Relaxed structures from a DFT study of Nb on Hf's site next to interstitial O in HfO2 (P21/c)

They can include metastable forms, forms that only their symmetry keeps from distorting, and reference structures, such as a clean host or a free molecule. Many lattices were held, and may come from another functional. Learned potentials proposed many of the starting structures, and made any amorphous part.

A supercell with the defect (47 Hf, 1 Nb and 97 O atoms, net moment 1 μB), relaxed in HSE06:
145
Lattice="-4.2489 10.3633 -5.2169 4.2489 10.3633 5.2169 11.0918 -5.1816 -5.2374" pbc="T T T"
Hf 7.741 5.379 -8.941
O 6.158 6.516 -7.967
O 6.638 3.813 -7.741
O 6.657 9.037 -7.733
O 8.481 0.876 -7.056
O 8.495 11.354 -7.148
O 8.406 5.942 -7.027
O 3.371 6.042 -7.031
Hf 5.079 4.946 -6.759
Hf 5.088 10.149 -6.755
Hf 7.269 7.511 -6.372
Hf 7.288 2.348 -6.332
Hf 2.202 7.545 -6.291
O 9.193 8.306 -6.35
O 9 -1.705 -6.034
O 3.915 3.443 -6.032
O 9.014 3.43 -6.049
O -1.198 8.647 -5.999
O 3.909 8.642 -6.028
O 10.846 -3.919 -5.358
O 5.712 1.19 -5.368
O 10.847 1.261 -5.364
O 5.726 6.408 -5.351
O 5.769 11.603 -5.374
O 10.89 11.652 -5.353
O 0.633 6.421 -5.328
O 10.854 6.417 -5.335
O 0.634 11.631 -5.318
O 6.214 3.897 -5.115
O 1.113 9.105 -5.101
O 6.209 9.066 -5.119
O 8.863 9.859 -5.084
O 8.03 6.92 -4.488
O 8.015 1.721 -4.435
O 2.942 6.888 -4.422
O -2.197 12.099 -4.389
O 2.967 12.069 -4.436
O 8.01 12.156 -4.383
Hf 9.761 -2.369 -4.165
Hf 9.747 2.809 -4.161
Hf 9.709 8.046 -4.226
Hf 4.649 2.802 -4.138
Hf -0.455 7.984 -4.132
Hf 4.649 7.992 -4.135
Hf 4.691 13.141 -4.144
Hf -0.478 13.195 -4.106
Hf 9.767 13.164 -4.149
Hf 7.03 10.486 -3.751
Hf 6.875 0.217 -3.685
Hf 11.981 0.248 -3.742
Hf 1.76 5.385 -3.701
Hf 6.87 5.408 -3.719
Hf 11.971 5.412 -3.717
Hf 1.759 10.592 -3.69
Hf 11.982 10.588 -3.72
Hf 6.881 15.756 -3.703
O 8.581 -0.877 -3.423
O 3.477 4.287 -3.413
O 8.586 4.331 -3.434
O -1.628 9.494 -3.421
O 3.47 9.488 -3.421
O 3.49 14.644 -3.409
O 8.601 14.692 -3.428
O 8.438 9.159 -2.959
O 10.395 1.341 -2.76
O 5.427 11.652 -2.755
O 5.309 1.336 -2.73
O 0.2 6.508 -2.727
O 5.31 6.511 -2.732
O 10.43 6.575 -2.747
O 0.183 11.697 -2.711
O 10.38 11.654 -2.742
O 5.319 16.859 -2.71
O 5.79 -1.342 -2.491
O 0.673 3.844 -2.506
O 5.796 3.857 -2.5
O 10.882 3.867 -2.511
O 0.67 9.034 -2.496
O 5.774 9.016 -2.494
O 0.668 14.221 -2.491
O 5.799 14.186 -2.505
O 10.834 9.112 -2.444
O 2.507 0.882 -1.795
O 7.616 0.874 -1.821
O 2.512 6.053 -1.828
O 7.642 6.12 -1.846
O 12.727 6.061 -1.83
O 7.761 11.206 -1.814
O 2.525 11.264 -1.835
O 2.529 16.422 -1.819
Hf 4.22 -0.213 -1.5
Hf -0.897 4.964 -1.537
Hf 4.22 4.961 -1.528
Hf 9.327 4.988 -1.542
Nb 9.299 10.041 -1.451
Hf -0.908 10.138 -1.519
Hf 4.229 10.153 -1.549
Hf 4.227 15.303 -1.531
Hf -0.961 15.361 -1.5
Hf 1.327 2.38 -1.08
Hf 6.449 2.384 -1.079
Hf 11.546 2.4 -1.109
Hf 11.553 7.545 -1.105
Hf 1.335 7.562 -1.099
Hf 6.424 7.559 -1.083
Hf 1.307 12.747 -1.081
Hf 6.465 12.708 -1.11
Hf 1.339 17.917 -1.092
O 3.044 3.463 -0.796
O 8.165 3.478 -0.812
O 13.265 3.481 -0.801
O 3.05 8.659 -0.812
O 3.043 13.825 -0.797
O 8.103 8.783 -0.613
O 4.892 6.445 -0.131
O 9.974 6.458 -0.124
O 4.894 11.617 -0.141
O 0.226 3.929 0.099
O 5.353 3.926 0.114
O 10.463 3.942 0.099
O 0.225 9.099 0.114
O 5.352 9.106 0.12
O 10.428 9.104 0.099
O 0.289 14.259 0.14
O 5.376 14.262 0.095
O 0.245 19.475 0.107
O 2.079 6.907 0.75
O 7.2 6.88 0.786
O 12.285 6.907 0.778
O 7.206 12.043 0.774
O 2.09 12.057 0.786
O 2.085 17.254 0.801
Hf 3.78 7.995 1.082
Hf 3.787 13.161 1.069
Hf 8.893 7.972 1.155
Hf 6.014 5.382 1.537
Hf 6.013 10.569 1.535
O 2.613 4.368 1.771
O 2.597 9.481 1.816
O 2.599 14.651 1.816
O 7.703 9.459 1.882
O 4.455 6.523 2.492
O 4.452 11.694 2.484
O 4.917 9.034 2.725
Hf 3.351 10.144 3.69
